formula  symmetry  theory  result
HfNbAl4  F-43m  r²SCAN  mean Bader basin volume V_Bader of Hf 16.3 Å3; mean Bader basin volume V_Bader of Nb 19.5 Å3; mean Bader basin volume V_Bader of Al 15.7 Å3
Ni2PtS6  C2/m  r²SCAN+rVV10 shifted to the HSE06 gap  n (λ = 589 nm, E at 16° to a) 3.01; refractive index along the b axis at 589 nm 4.62; 589 nm refractive index for polarization 40° off the c-axis 4.78
La2AgAu3Sn4  P-4m2  r²SCAN  La 5d electron count per atom (filled states) 2.1; mean energy of the filled lanthanum 5d states measured from the Fermi level -2.32 eV; La 4f electron count per atom (filled states) 0.2; mean energy of the filled lanthanum 4f states measured from the Fermi level -1.51 eV; Ag 4d electron count per atom (filled states) 9.8; mean energy of the filled silver 4d states measured from the Fermi level -5.22 eV
K2NaErCl6  P21/c  r²SCAN+rVV10  electron effective mass m* 9.90 mₑ